Simulation summary

[r2SCAN] Ti2ZrN3 in I4/mmm: near-Fermi-level density of states (DOS, window half-width ≈ 0.2 eV) = 0.371 states/eV per atom, arithmetic mean of the Voigt and Reuss shear moduli = 173.3 GPa, polycrystalline Young's modulus (Hill) = 428.5 GPa, C11 = 512.1 GPa, C12 = 199.4 GPa, C13 = 121.0 GPa
[PBEsol] Ru₂Ni₂Sr₂Si₃Ge in No. 5, (001) in-plane biaxial strain of -0.75%: near-Fermi-level density of states (DOS, window half-width ≈ 0.2 eV) = 0.396 states/eV per atom, E_strain = 1.276 meV per atom, mean in-plane normal stress in the tension-positive convention = -1.615 GPa
[r2SCAN-L] Hf₂S₃Te in No. 156: near-Fermi-level density of states (DOS, window half-width ≈ 0.2 eV) = 0.204 states/eV per atom
[PBEsol] Ca3CoC4 in C2/m, -1% biaxial strain in the (100) plane: near-Fermi-level density of states (DOS, window half-width ≈ 0.2 eV) = 0.314 states/eV per atom, E_strain = 0.789 meV per atom, mean in-plane normal stress in the tension-positive convention = -0.876 GPa
[MGGAC] ZrAl3-type Pd3In in I4/mmm, +2% uniaxial strain along [001]: near-Fermi-level density of states (DOS, window half-width ≈ 0.2 eV) = 0.298 states/eV per atom
[rev-vdW-DF2] RhPt₃Mo₄ in No. 35: near-Fermi-level density of states (DOS, window half-width ≈ 0.2 eV) = 0.602 states/eV per atom
[r2SCAN] Ni₂RhSc in No. 123, lattice fixed to that of ScRhPt₂: near-Fermi-level density of states (DOS, window half-width ≈ 0.2 eV) = 0.736 states/eV per atom, average vF = 3.336 10⁵ m/s, near-EF spin polarization = -51.21 %, largest atomic spin magnetic moment = 0.621 Bohr magnetons
[MS2] B2 RuSi, uniaxial strain ε = -2.4% along [111]: near-Fermi-level density of states (DOS, window half-width ≈ 0.2 eV) = 0.110 states/eV per atom
[rev-vdW-DF2] In₂PdZr in No. 123: near-Fermi-level density of states (DOS, window half-width ≈ 0.2 eV) = 0.425 states/eV per atom, average vF = 5.936 10⁵ m/s, arithmetic mean of the Voigt and Reuss shear moduli = 42.88 GPa, polycrystalline Young's modulus (Hill) = 113.7 GPa, C11 = 149.8 GPa, C12 = 81.31 GPa
[HISS] MoTiC in No. 166, lattice fixed to that of TiNbC: near-Fermi-level density of states (DOS, window half-width ≈ 0.2 eV) = 0.584 states/eV per atom
[r2SCAN] GaInZn₂Ag₄ in No. 65, +1.5% axial strain along [001] at fixed cross-section: near-Fermi-level density of states (DOS, window half-width ≈ 0.2 eV) = 0.279 states/eV per atom, E_strain = 1.275 meV per atom, uniaxial tensile stress (negative in compression) = 1.597 GPa
[HSE06] Ag₂Mg₃Sr in No. 191: near-Fermi-level density of states (DOS, window half-width ≈ 0.2 eV) = 0.427 states/eV per atom
[r2SCAN] IrTi₂Si₂ in No. 127: near-Fermi-level density of states (DOS, window half-width ≈ 0.2 eV) = 0.468 states/eV per atom
[optB86b-vdW] Ge₂Si in No. 189: near-Fermi-level density of states (DOS, window half-width ≈ 0.2 eV) = 0.462 states/eV per atom
[rSCAN] Sc₂SbS in No. 187: near-Fermi-level density of states (DOS, window half-width ≈ 0.2 eV) = 0.472 states/eV per atom, average vF = 4.110 10⁵ m/s
[HSE06] CuNiSr₂ in No. 38: near-Fermi-level density of states (DOS, window half-width ≈ 0.2 eV) = 0.476 states/eV per atom, average vF = 4.964 10⁵ m/s
[rev-vdW-DF2] AlPdCuZr in No. 216, lattice fixed to that of ZrIrPdAl: near-Fermi-level density of states (DOS, window half-width ≈ 0.2 eV) = 0.415 states/eV per atom, average vF = 4.447 10⁵ m/s
[HSE06] GaRhLa₂ in No. 38: near-Fermi-level density of states (DOS, window half-width ≈ 0.2 eV) = 0.561 states/eV per atom, average vF = 3.898 10⁵ m/s
[PBEsol] Fe₂MgSiP in No. 107: near-Fermi-level density of states (DOS, window half-width ≈ 0.2 eV) = 0.747 states/eV per atom, arithmetic mean of the Voigt and Reuss shear moduli = 63.96 GPa, polycrystalline Young's modulus (Hill) = 169.2 GPa, C11 = 263.6 GPa, C12 = 117.8 GPa, C13 = 102.4 GPa
[mTASK] WC-type MoP, (112̄0) in-plane biaxial strain of +1.5%: near-Fermi-level density of states (DOS, window half-width ≈ 0.2 eV) = 0.346 states/eV per atom, average vF = 6.863 10⁵ m/s
[PBEsol] Zr3Mo3N4 in R32: near-Fermi-level density of states (DOS, window half-width ≈ 0.2 eV) = 0.514 states/eV per atom, arithmetic mean of the Voigt and Reuss shear moduli = 124.9 GPa, polycrystalline Young's modulus (Hill) = 324.0 GPa, C11 = 428.4 GPa, C12 = 150.4 GPa, C13 = 209.1 GPa
[LDA] GaPt₅P in No. 123, uniaxial strain ε = -4.5% along [110]: near-Fermi-level density of states (DOS, window half-width ≈ 0.2 eV) = 0.215 states/eV per atom
[TPSS] Ga₃InPSb₃ in No. 8: near-Fermi-level density of states (DOS, window half-width ≈ 0.2 eV) = 0.411 states/eV per atom
[HISS+SOC] ZnLaSn in P4/nmm, on the lattice of MgLaSn: near-Fermi-level density of states (DOS, window half-width ≈ 0.2 eV) = 0.536 states/eV per atom
[HSE06] V₄B₂SnGe in No. 187: near-Fermi-level density of states (DOS, window half-width ≈ 0.2 eV) = 0.453 states/eV per atom
[TM] InBa₃O in No. 221, (001) in-plane biaxial strain of +3%: near-Fermi-level density of states (DOS, window half-width ≈ 0.2 eV) = 0.932 states/eV per atom, E_strain = 8.079 meV per atom, mean in-plane normal stress in the tension-positive convention = 1.311 GPa
[PBEsol] Ti₃MgN in No. 221: near-Fermi-level density of states (DOS, window half-width ≈ 0.2 eV) = 0.604 states/eV per atom, polarization-averaged intraband plasma energy = 3.208 eV, directionally averaged resistivity–mean free path product = 14.91 10⁻¹⁶ Ω m²
[r2SCAN+SOC] PtTa₃B₄ in No. 47: near-Fermi-level density of states (DOS, window half-width ≈ 0.2 eV) = 0.372 states/eV per atom
[PBEsol] ZnCo₂Si₂ in No. 127: near-Fermi-level density of states (DOS, window half-width ≈ 0.2 eV) = 0.346 states/eV per atom
[r2SCAN] Al₅Ga₃Sr₂ in No. 115: near-Fermi-level density of states (DOS, window half-width ≈ 0.2 eV) = 0.208 states/eV per atom
[PBEsol] V₂HfC₂N in No. 156: near-Fermi-level density of states (DOS, window half-width ≈ 0.2 eV) = 0.392 states/eV per atom, arithmetic mean of the Voigt and Reuss shear moduli = 190.2 GPa, polycrystalline Young's modulus (Hill) = 467.5 GPa, C11 = 534.2 GPa, C12 = 162.1 GPa, C13 = 170.0 GPa
[rSCAN] AgHfGe in No. 187: near-Fermi-level density of states (DOS, window half-width ≈ 0.2 eV) = 0.528 states/eV per atom